Calculations on orthorhombic In$_{2}$O$_{3}$ (indium oxide) (Pnma) with DFT (LDA) (remark: doubtful: it includes the strain energy of another functional's geometry) yield an energy difference ΔE with respect to the Ia$\bar{3}$ phase of 208.6 meV per atom.